[r²SCAN+rVV10] Na3Bi2SbTe6 (C2/m): NN Sb–Te separation = 3.08 Å, NN Bi–Te separation = 3.14 Å, NN Na–Te separation = 3.21 Å
[DFT (r2SCAN)] CaIn6Sn5 (Immm): nearest-neighbour spacing d(Sn–Sn) = 3.19 Å, nearest-neighbour spacing d(In–In) = 3.25 Å, NN In–Sn separation = 3.27 Å, NN Ca–In separation = 3.42 Å
[r²SCAN+rVV10] TlSbP2Se6 (P2_1): NN P–Se separation = 2.13 Å, NN Sb–Se separation = 2.68 Å, NN Tl–Se separation = 3.30 Å
[r²SCAN+rVV10] Cs3Sn2I9 (P-3m1): NN Sn–I separation = 2.87 Å, NN Cs–I separation = 4.12 Å
[r²SCAN+rVV10] Rb2LaScS4 (P2/m): NN Sc–S separation = 2.63 Å, NN La–S separation = 2.86 Å, NN Rb–S separation = 3.24 Å
[DFT (r2SCAN)] HfPtCu (I4mm): NN Hf–Cu separation = 2.73 Å, NN Pt–Cu separation = 2.76 Å
[DFT (r2SCAN)] Sc6AlP2Se3 (C2/m): NN Sc–P separation = 2.61 Å, NN Sc–Se separation = 2.70 Å, NN Sc–Al separation = 2.74 Å
[DFT (r2SCAN)] Zr4Ru3Rh (Pmmm): NN Zr–Ru separation = 2.81 Å, NN Zr–Rh separation = 2.83 Å